Task: estimate the RPBE//r²SCAN+rVV10 result for the etch step (*N)2SiF2 + H(g) → (*N)SiF2• + *NH (H• breaking the Si-N back bond, from the N side; once the site has reacted with 1 HF; the site also has a dative bond to *NH2) on β-Si3N4(0001) with a NH2 coverage of 6.0 nm⁻² and a NH coverage of 6.0 nm⁻² (A = 1.50 nm² per surface cell) (remark: not checked against measurements).
Answer: initial-state adsorption energy E_ads (negative values indicate binding) 0.10 eV

Task: estimate the rev-vdW-DF2//r²SCAN+rVV10 result for the etch step (*Ge)2(*GeH)Ge(OH) + HCl(g) → (*Ge)2GeCl(OH) + *GeH2 (HCl breaking the Ge-Ge dimer bond) on Ge(100)-(2×1), with one OH and one H on each dimer, and every OH on the same side of the row (at the Ge that starts bonded to O at 1.80, Ge at 2.44, Ge at 2.45 and Ge at 2.51 Å, whose 2.51 Å bond breaks, 1.28 nm² cell) (remark: not checked against measurements; a proton is already shared or passed in the adsorbed state).
Answer: binding energy of the reactant to the surface (negative if bound) -0.81 eV

Q: What does HSE06-D3(BJ)//r²SCAN+rVV10 give for the reaction O-Si(OH)(OEt)2* + H2O → O-Si(OH)2(OEt)* + EtOH (co-reactant's ligand exchange; following O-H* + Si(OEt)4 → O-Si(OEt)3* + EtOH and then O-Si(OEt)3* + H2O → O-Si(OH)(OEt)2* + EtOH; the grafted Si is bonded to one O of the surface) on α-cristobalite SiO2(101) with 4.9 single silanols per nm² (1.63 nm² cell) (remark: not checked against measurements)?
A: The initial-state adsorption energy ΔE_ads (negative if energetically favourable) is -0.75 eV, the ΔE_rxn (separated reactants → separated products) is 0.28 eV, the reaction energy at the best site found, after byproduct desorption and relative to the separated reactants is 0.13 eV, the reaction energy from isolated reactants to adsorbed products (before desorption) is -0.70 eV and the desorption energy E_des of the gaseous product is 0.98 eV.

Task: estimate the HSE06-D3(BJ)//r²SCAN+rVV10 with a ωB97M-V cluster correction result for the etch step (*Si)Si(OH)3 + H(g) → *Si• + SiH(OH)3(g) (H• breaking the last Si-Si back bond) on Si(111) with a monolayer of H (one on each outermost Si atom) (1.15 nm² slab model) (remark: not checked against measurements).
Answer: binding energy of the reactant to the surface (negative if bound) 0.02 eV, ΔE (separated reactants → separated products) -0.92 eV, reaction energy from separated reactants to adsorbed products -1.31 eV and desorption energy of the gas-phase product 0.40 eV